Task: estimate the r2SCAN+U result for Sr2CrNpO6 (C2/m).
Answer: volume 13.4 Å³/atom

Q: What does DFT (r2SCAN) give for Y₅Ga₂Sb (I4/mcm)?
A: The volume is 26.5 Å³/atom.

Task: estimate the DFT (r2SCAN) result for the (0 1 0) facet of GeMo₂O₈ (P2/c).
Answer: ionization potential (IP) 8.90 eV

Q: What does r2SCAN+rVV10 give for MgSbO2Cl (P21/m)?
A: The electron band mass is 0.88 mₑ.